Computed values

When a Zn atom (bonded to 4 O; 2.61 Å from the defect) at interstitial H (charge -1; as a hydroxyl; nearest metals Zn at 2.6 Å, Zn at 2.6 Å, In at 2.7 Å, Ga at 2.8 Å and Ga at 3.1 Å) in low-density a-InGaZnO4 (ρ = 4.75 g/cm³) is calculated with HSE06 on r²SCAN geometries (remark: such values missed their lab check; a learned potential made the glass; metals trap two of the electrons, and in HSE06 such forms are almost never as stable as charge +1), the ⁶⁷Zn NMR quadrupolar coupling parameter C_Q is 30.1 MHz.

When gaseous Si(O)HBr⁻ (doublet, anion of: bromohydridooxosilicon) is calculated with ωB97X-D3(BJ), the ZPE is 0.312 eV.

We ran ωB97M-V//ωB97X-D3(BJ) on the gas-phase dissociative ionization e⁻ + InCl(OtBu) → In(OtBu)⁺ + Cl + 2 e⁻ (remark: not checked against measurements) and found that its 0 K thermochemical threshold energy is 10.21 eV.

We ran HSE06 on r²SCAN geometries on a Ga atom (neighbours O at 1.82, 1.89 and 1.92 Å; nearest metal Ga at 3.02 Å; 1.72 Å from the defect) with the most spin in its sphere at an O vacancy (charge +1; the missing O was bonded to 3 Ga; nearest metals Ga at 1.7 Å, Ga at 2.0 Å, Ga at 2.3 Å, Ga at 3.1 Å and Ga at 3.2 Å) in Ga2O3 in the amorphous state (remark: a learned potential made the glass; this form is never the stable one in HSE06) and found that its s-projected atomic spin population (PAW sphere) is 0.165 electrons, its p-orbital spin population in the atom's PAW sphere is 0.127 electrons and its d-orbital spin population in the atom's PAW sphere is 0.003 electrons.

We ran LAK ΔSCF on r²SCAN geometries on an In atom (with a share of the trapped electrons; neighbours O at 2.08, 2.17, 2.18 and 2.22 Å; nearest metal Zn at 2.65 Å; 1.86 Å from the defect) at an O vacancy (charge 0; the missing O was bonded to 3 In and 1 Zn; nearest metals Zn at 1.8 Å, In at 1.9 Å, In at 2.1 Å, In at 2.2 Å and In at 3.6 Å) in amorphous In-Ga-Zn oxide (In:Ga:Zn = 2:1:1) (remark: not checked against measurements; a learned potential made the glass; includes a lasting rearrangement of the glass) and found that its core-electron binding energy shift ΔCEBE of In 3d from the In mean in the defect-free film is -0.49 eV.

When the reaction CH3CHCH* → CH3CCH* + H* on Si-terminated NiSi2(111) is calculated with harmonic transition-state theory on optB88-vdW//rev-vdW-DF2 (remark: the same calculation in rev-vdW-DF2 missed its lab check on barriers), the 200 °C forward rate constant, log10(k/s⁻¹) is -1.4, the 300 °C forward rate constant, log10(k/s⁻¹) is 0.9, the 400 °C forward rate constant, log10(k/s⁻¹) is 2.5 and the log10 of the site-normalized backward rate constant in s⁻¹ at unit coverages, 300 °C is 5.1.

We ran transition-state theory on RPBE//r²SCAN+rVV10 on the reaction N-AlEt2* + H → N-AlEt(CH2CH2)* + H2 (hydrogen abstraction by a radical; following N-H* + AlEt3 → N-AlEt2* + C2H6; the grafted Al is bonded to one N and one NH2 of the surface) on (NH2 + H)/AlN(10-10) at a coverage of one NH2 on each surface Al and one H on each surface N (0.93 nm² cell) (remark: not checked against measurements) and found that its log10 of the reaction rate per free site (s⁻¹) from the gas phase at 1 Torr and 100 °C is 5.7, its log10 of the reaction rate per free site (s⁻¹) from the gas phase at 1 Torr and 200 °C is 5.7 and its log10 of the reaction rate per free site (s⁻¹) from the gas phase at 1 Torr and 300 °C is 5.7.

When the gas-phase reaction Ca(dmae)2 → Ca(dmae) + dmae (dmae: 2-dimethylaminoethoxo) is calculated with a collision-limit estimate on ωB97M-V//PBE0-D3(BJ) (remark: not checked against measurements), the upper bound on log10(k∞/s⁻¹) at 200 °C is -30.7, the upper bound on log10(k∞/s⁻¹) at 300 °C is -21.7 and the upper bound on log10(k∞/s⁻¹) at 400 °C is -15.3.

We ran LAK on r²SCAN geometries on an In atom (bonded to 6 O; 3.90 Å from the defect) at interstitial H (charge +1; as a hydroxyl; nearest metals Zn at 2.4 Å, Zn at 2.6 Å, In at 2.6 Å, In at 2.8 Å and In at 3.0 Å) in amorphous In-Zn oxide (In:Zn = 1:1) (remark: such values missed their lab check, which had only other elements; a learned potential made the glass) and found that its ¹¹⁵In nuclear quadrupole coupling constant (C_Q) is 116 MHz.

We ran PBEsol on perovskite BaTiO3 with 1 Ge for Ti in 8 formula units (stress-free, space group R3m, pseudocubic axes a ≤ b ≤ c) (remark: the same calculation in PBEsol on the r2SCAN+rVV10 structure missed its lab check) and found that its electronic dielectric constant along a is 5.98, its high-frequency dielectric constant along b is 5.98 and its ε^∞_cc is 5.98.

When an adlayer of C2H5 on Al-terminated RuAl(100) (1.07 nm² cell) is calculated with RPBE//rev-vdW-DF2 (remark: not checked against measurements), the E_form per adsorbate (mean, 8.4 nm⁻², reference states CH4(g), H2(g)) is 2.21 eV and the E_form per adsorbate (mean, 9.3 nm⁻², reference states CH4(g), H2(g)) is 2.53 eV.

When the Al-terminated Al3Ta(110) surface with one Al atom at 5.3 Å depth replaced by Cu is calculated with r²SCAN+rVV10 on rescaled rev-vdW-DF2 geometries (remark: the same calculation in rev-vdW-DF2 missed its lab check on pure metals), the E_sub (Cu replacing Al, solid Cu and Al as references) is 0.63 eV.

When monoclinic HfO2, space group P21/c (clamped to the polar phase's (111) plane at +1% biaxial strain, in its own lowest orientation) is calculated with HSE06 on r²SCAN+rVV10 geometries (remark: not checked against measurements), the relative energy with respect to the ferroelectric Pca2_1 film is 39.5 meV per formula unit.

We ran HSE06 (partly with r²SCAN force constants) + T-matrix and Boltzmann transport on Cd on C's site in 3C-SiC (F-43m) (charge +1, 3 unpaired electrons, no free-carrier scattering) (remark: the same calculation in r2SCAN missed its lab check on dopants that give free carriers; the defect's scattering is probably a little low; leaves out scattering by the defect's spin or reorientation; may not be converged in the phonon mesh; rough, as it's largely extrapolated to long waves; from a small supercell, whose images affect the defect strongly) and found that its lattice thermal conductivity κL (300 K, 1e21 defects/cm³) is 51.2 W/m·K.

When cyclo[CCCH(O)CHCH]* + O* → cyclo[CCCCH(O)CH]* + OH* on Ru(10-15) is calculated with harmonic transition-state theory on RPBE//rev-vdW-DF2, the log10(kf/s⁻¹) at 200 °C, per site at unit coverages is -2.8, the log10(kf/s⁻¹) at 300 °C, per site at unit coverages is 0.1, the log10(kf/s⁻¹) at 400 °C, per site at unit coverages is 2.1 and the log10 of the site-normalized backward rate constant in s⁻¹ at unit coverages, 300 °C is 3.2.

When the reaction GaCl(g) → GaCl* (adsorption of a growth species) on InP(110) (clean surface) (1.47 nm² cell) is calculated with HSE06-D3(BJ)//r²SCAN+rVV10 (remark: not checked against measurements), the adsorption energy (negative if bound) is -1.59 eV.